{"formula": "aqueous-phase oxidation of the Ge-H bond in the GeH(GeH3)2-H cluster model of Ge by the HO2⁻ anion", "case": "3 additional explicit water molecules, 1 M etchant, single-step oxidation", "xc": "ωB97M-V/SMD//B3LYP-D4", "remark": "this method missed its lab check", "Gibbs energy of the reactant complex relative to the separated reactants (25 °C) [kJ/mol]": 18.3, "Gibbs energy of the product complex relative to the separated reactants (25 °C) [kJ/mol]": -331.3}
{"formula": "wet-chemical Si-Si bond oxidation by aqueous peracetic acid in a Si(SiH3)2F-SiH3 cluster representing silicon", "case": "explicit solvation by 3 extra waters, 1 molar etchant, oxidation in more than one elementary step", "xc": "ωB97M-V/C-PCM//B3LYP-D4", "remark": "this method missed its lab check", "Gibbs energy of the reactant complex relative to the separated reactants (25 °C) [kJ/mol]": 28.8, "Gibbs energy of the intermediate relative to the separated reactants (adduct, 25 °C) [kJ/mol]": 60.4, "Gibbs energy of the second transition state relative to the separated reactants (Si-O forms, Si-Si breaks, O-O breaks and 2 H transfers, 25 °C) [kJ/mol]": 94.8, "Gibbs energy of the product complex relative to the separated reactants (25 °C) [kJ/mol]": -498.2}
{"formula": "aqueous-phase H3PO4 attack that cleaves the Y–O bond of the Y-silicate model cluster Y(OH)2(H2O)-OSi(OH)3", "case": "microsolvated by 3 extra waters, 1 mol/L etchant, metal binds the entering ligand first", "xc": "PBE0-D3(BJ)/SMD//B3LYP-D4", "remark": "this method missed its lab check; includes the metal's uptake of water; the metal may hold too few waters; forms with a further bridge, which can be much lower, were left out", "Gibbs energy of the reactant complex relative to the separated reactants (25 °C) [kJ/mol]": -96.8, "Gibbs energy of the first transition state relative to the separated reactants (Y-O forms, 25 °C) [kJ/mol]": -80.9, "Gibbs energy of the first intermediate relative to the separated reactants (with the bond whole and a new group other than water on the metal, 25 °C) [kJ/mol]": -123.6, "Gibbs energy of the second transition state relative to the separated reactants (2 H transfers, 25 °C) [kJ/mol]": -100.4, "Gibbs energy of the second intermediate relative to the separated reactants (with the bond whole and a new group other than water on the metal, 25 °C) [kJ/mol]": -105.0, "Gibbs energy of the product complex relative to the separated reactants (25 °C) [kJ/mol]": -96.5}
{"formula": "Si(OH)F2-OSiH3 + HF2⁻ + NH4⁺ reaction (aqueous, Si-O cleavage, SiO2 cluster model)", "case": "microsolvated by 3 additional H2O, c(preassociated etchant) = 1 mol/L, associative path", "xc": "PBE0-D3(BJ)/SMD//B3LYP-D4", "remark": "this method missed its lab check", "Gibbs energy of the reactant complex relative to the separated reactants (25 °C) [kJ/mol]": 15.2, "Gibbs energy of the first transition state relative to the separated reactants (Si-F forms, 25 °C) [kJ/mol]": 29.7, "Gibbs energy of the first intermediate relative to the separated reactants (adduct, 25 °C) [kJ/mol]": -4.2, "Gibbs energy of the second transition state relative to the separated reactants (Si-F forms and 3 H transfers, 25 °C) [kJ/mol]": 43.1, "Gibbs energy of the second intermediate relative to the separated reactants (adduct, 25 °C) [kJ/mol]": -9.9, "Gibbs energy of the third intermediate relative to the separated reactants (adduct, 25 °C) [kJ/mol]": 21.3}
{"formula": "the aqueous cleavage of the Sc-O bond of Sc(OH)F(H2O)-OSc(OH)2(H2O) (a cluster model of Sc2O3) by HF2⁻", "case": "3 further explicit waters, etchant at 1 mol/L, a path on which the metal first binds the new group", "xc": "PBE0-D3(BJ)/SMD//B3LYP-D4", "remark": "this method missed its lab check; includes the metal's uptake of water; the metal may hold too few waters; forms with a further bridge, which can be much lower, were left out", "Gibbs energy of the reactant complex relative to the separated reactants (25 °C) [kJ/mol]": -43.2, "Gibbs energy of the first transition state relative to the separated reactants (Sc-F forms, 25 °C) [kJ/mol]": -35.2, "Gibbs energy of the first intermediate relative to the separated reactants (with the bond whole and a new group other than water on the metal, 25 °C) [kJ/mol]": -97.1, "Gibbs energy of the second transition state relative to the separated reactants (Sc-F forms, 25 °C) [kJ/mol]": -66.2, "Gibbs energy of the second intermediate relative to the separated reactants (with the bond whole and a new group other than water on the metal, 25 °C) [kJ/mol]": -118.1, "Gibbs energy of the third transition state relative to the separated reactants (Sc-O breaks, 25 °C) [kJ/mol]": -72.8}
{"formula": "Si-O scission by HF(aq) + H3O⁺(aq) in Si(OH)3-OAl(OH)2(H2O) (Al silicate cluster)", "case": "microsolvated by 3 additional H2O, c(preassociated etchant) = 1 mol/L, associative path", "xc": "ωB97M-V/SMD//B3LYP-D4", "remark": "this method missed its lab check; includes the metal's uptake of water; the metal may hold too few waters; forms with a further bridge, which can be much lower, were left out", "Gibbs energy of the reactant complex relative to the separated reactants (25 °C) [kJ/mol]": -46.4, "Gibbs energy of the first transition state relative to the separated reactants (Si-F forms, 25 °C) [kJ/mol]": -4.0, "Gibbs energy of the first intermediate relative to the separated reactants (adduct, 25 °C) [kJ/mol]": -9.9, "Gibbs energy of the second transition state relative to the separated reactants (H transfer, 25 °C) [kJ/mol]": 15.2, "Gibbs energy of the second intermediate relative to the separated reactants (adduct, 25 °C) [kJ/mol]": -26.1, "Gibbs energy of the third transition state relative to the separated reactants (Si-O breaks, 25 °C) [kJ/mol]": -15.2}
{"formula": "oxidative attack of H2O2 on the Si–Ge bond of the SiH2F–GeH3 cluster model of SiGe in water", "case": "explicit solvation by 3 extra waters, 1 molar etchant, oxidation in more than one elementary step", "xc": "DLPNO-CCSD(T)/CBS//B3LYP-D4 plus ωB97M-V/SMD solvation", "remark": "this method missed its lab check", "Gibbs energy of the reactant complex relative to the separated reactants (25 °C) [kJ/mol]": 28.7, "Gibbs energy of the first transition state relative to the separated reactants (Si-O forms and 2 H transfers, 25 °C) [kJ/mol]": 63.7, "Gibbs energy of the intermediate relative to the separated reactants (adduct, 25 °C) [kJ/mol]": 57.1, "Gibbs energy of the second transition state relative to the separated reactants (Ge-O forms, Si-Ge breaks, O-O breaks and 2 H transfers, 25 °C) [kJ/mol]": 84.6, "Gibbs energy of the product complex relative to the separated reactants (25 °C) [kJ/mol]": -441.8}
{"formula": "wet-etch step in which aqueous OH⁻ with N(CH3)4⁺ cleaves the Ge-Ge bond of Ge(GeH3)(OH)2-GeH3 (cluster model of Ge)", "case": "microsolvated by 3 additional H2O, c(preassociated etchant) = 1 mol/L, associative path", "xc": "ωB97M-V/SMD//B3LYP-D4", "remark": "this method missed its lab check", "Gibbs energy of the reactant complex relative to the separated reactants (25 °C) [kJ/mol]": 0.5, "Gibbs energy of the first transition state relative to the separated reactants (Ge-O forms, 25 °C) [kJ/mol]": 33.3, "Gibbs energy of the first intermediate relative to the separated reactants (adduct, 25 °C) [kJ/mol]": 15.7, "Gibbs energy of the second transition state relative to the separated reactants (Ge-Ge breaks, 25 °C) [kJ/mol]": 47.1, "Gibbs energy of the second intermediate relative to the separated reactants (with the bond broken and a new group on the center, 25 °C) [kJ/mol]": 33.4, "Gibbs energy of the third transition state relative to the separated reactants (H transfer, 25 °C) [kJ/mol]": 63.0}
{"formula": "water attack on cluster-modeled SiGe (Si(GeH3)2F-GeH3) with Si-Ge bond rupture in aqueous solution", "case": "neat H₂O, associative path, 3 added explicit H₂O", "xc": "ωB97M-V/SMD//B3LYP-D4", "remark": "this method missed its lab check", "Gibbs energy of the reactant complex relative to the separated reactants (25 °C) [kJ/mol]": 19.0, "Gibbs energy of the first transition state relative to the separated reactants (Si-O forms and 2 H transfers, 25 °C) [kJ/mol]": 71.3, "Gibbs energy of the first intermediate relative to the separated reactants (adduct, 25 °C) [kJ/mol]": 71.1, "Gibbs energy of the second transition state relative to the separated reactants (Si-Ge breaks, 25 °C) [kJ/mol]": 81.4, "Gibbs energy of the second intermediate relative to the separated reactants (with the bond broken and a new group on the center, 25 °C) [kJ/mol]": 68.6, "Gibbs energy of the third transition state relative to the separated reactants (2 H transfers, 25 °C) [kJ/mol]": 70.1}
{"formula": "aqueous cleavage of the Ge-O bond of GeH2(GeH3)-OH (a cluster model of germanium) by HF with H3O⁺", "case": "microsolvated by 3 additional H2O, c(preassociated etchant) = 1 mol/L, associative path", "xc": "ωB97M-V/C-PCM//B3LYP-D4", "remark": "this method missed its lab check", "Gibbs energy of the reactant complex relative to the separated reactants (25 °C) [kJ/mol]": 22.1, "Gibbs energy of the intermediate relative to the separated reactants (adduct, 25 °C) [kJ/mol]": 9.0, "Gibbs energy of the product complex relative to the separated reactants (25 °C) [kJ/mol]": 9.3}
{"formula": "reaction of aqueous HF plus H3O⁺ that breaks the Ge–N bond in a Ge(OH)3-NH2 cluster representing the oxidized surface of germanium nitride", "case": "microsolvated by 3 additional H2O, c(preassociated etchant) = 1 mol/L, associative path", "xc": "r2SCAN-D4/SMD//B3LYP-D4", "remark": "this method missed its lab check", "Gibbs energy of the reactant complex relative to the separated reactants (25 °C) [kJ/mol]": -21.2, "Gibbs energy of the intermediate relative to the separated reactants (adduct, 25 °C) [kJ/mol]": -65.6, "Gibbs energy of the second transition state relative to the separated reactants (Ge-N breaks, 25 °C) [kJ/mol]": -7.9, "Gibbs energy of the product complex relative to the separated reactants (25 °C) [kJ/mol]": -71.5}
{"formula": "F⁻ attack on Si(SiH3)(OH)2–H (molecular model of silicon) in water with rupture of the Si–H bond", "case": "associative attack at 1 molar etchant, with 3 more water molecules included explicitly", "xc": "r2SCAN-D4/SMD//B3LYP-D4", "remark": "this method missed its lab check", "Gibbs energy of the reactant complex relative to the separated reactants (25 °C) [kJ/mol]": 3.3, "Gibbs energy of the first transition state relative to the separated reactants (Si-F forms, 25 °C) [kJ/mol]": 30.8, "Gibbs energy of the first intermediate relative to the separated reactants (adduct, 25 °C) [kJ/mol]": 24.6, "Gibbs energy of the second transition state relative to the separated reactants (Si-H breaks, 25 °C) [kJ/mol]": 47.3, "Gibbs energy of the second intermediate relative to the separated reactants (with the bond broken and a new group on the center, 25 °C) [kJ/mol]": 41.7, "Gibbs energy of the third transition state relative to the separated reactants (H transfer, 25 °C) [kJ/mol]": 52.5}
{"formula": "SiF3-OSi(OH)3 + HF2⁻ + NH4⁺ reaction (aqueous, Si-O cleavage, SiO2 cluster model)", "case": "microsolvated by 3 additional H2O, c(preassociated etchant) = 1 mol/L, associative path", "xc": "ωB97M-V/C-PCM//B3LYP-D4", "remark": "this method missed its lab check", "Gibbs energy of the reactant complex relative to the separated reactants (25 °C) [kJ/mol]": 11.7, "Gibbs energy of the first transition state relative to the separated reactants (Si-F forms and H transfer, 25 °C) [kJ/mol]": 16.5, "Gibbs energy of the first intermediate relative to the separated reactants (adduct, 25 °C) [kJ/mol]": -14.0, "Gibbs energy of the second transition state relative to the separated reactants (Si-F forms and H transfer, 25 °C) [kJ/mol]": 10.2, "Gibbs energy of the second intermediate relative to the separated reactants (adduct, 25 °C) [kJ/mol]": -18.8, "Gibbs energy of the third intermediate relative to the separated reactants (adduct, 25 °C) [kJ/mol]": -33.4}
{"formula": "wet-chemical Si-H bond oxidation by aqueous H2O2 in a SiH2(GeH3)-H cluster representing SiGe", "case": "explicit solvation by 3 extra waters, 1 molar etchant, oxidation in more than one elementary step", "xc": "ωB97M-V/C-PCM//B3LYP-D4", "remark": "this method missed its lab check", "Gibbs energy of the reactant complex relative to the separated reactants (25 °C) [kJ/mol]": 36.6, "Gibbs energy of the intermediate relative to the separated reactants (adduct, 25 °C) [kJ/mol]": 111.9, "Gibbs energy of the second transition state relative to the separated reactants (H-O forms, Si-H breaks and O-O breaks, 25 °C) [kJ/mol]": 139.3, "Gibbs energy of the product complex relative to the separated reactants (25 °C) [kJ/mol]": -390.1}
{"formula": "cleavage of the Si–O bond by H2SO4 in water for the Si(OH)F2-OSiH3 cluster model of SiO2", "case": "microsolvated by 3 additional H2O, c(preassociated etchant) = 1 mol/L, associative path", "xc": "PBE0-D3(BJ)/SMD//B3LYP-D4", "remark": "this method missed its lab check", "Gibbs energy of the reactant complex relative to the separated reactants (25 °C) [kJ/mol]": 16.6, "Gibbs energy of the first transition state relative to the separated reactants (Si-O forms, 25 °C) [kJ/mol]": 42.7, "Gibbs energy of the first intermediate relative to the separated reactants (adduct, 25 °C) [kJ/mol]": 38.7, "Gibbs energy of the second intermediate relative to the separated reactants (adduct, 25 °C) [kJ/mol]": 66.7, "Gibbs energy of the third transition state relative to the separated reactants (Si-O breaks, 25 °C) [kJ/mol]": 73.1, "Gibbs energy of the product complex relative to the separated reactants (25 °C) [kJ/mol]": 38.4}
{"formula": "aqueous cleavage of the Si-Cl bond of Si(OSiH3)3-Cl (a cluster model of SiO2 with leftover Cl) by acid hydrolysis with H3O⁺", "case": "associative attack at 1 molar etchant, with 3 more water molecules included explicitly", "xc": "PBE0-D3(BJ)/SMD//B3LYP-D4", "remark": "this method missed its lab check; probably too high, as the hydronium must stay beside the bond", "Gibbs energy of the reactant complex relative to the separated reactants (25 °C) [kJ/mol]": 40.2, "Gibbs energy of the first transition state relative to the separated reactants (Si-O forms, 25 °C) [kJ/mol]": 82.5, "Gibbs energy of the intermediate relative to the separated reactants (adduct, 25 °C) [kJ/mol]": 76.5, "Gibbs energy of the second transition state relative to the separated reactants (Si-Cl breaks and H transfer, 25 °C) [kJ/mol]": 82.0, "Gibbs energy of the product complex relative to the separated reactants (25 °C) [kJ/mol]": 38.2}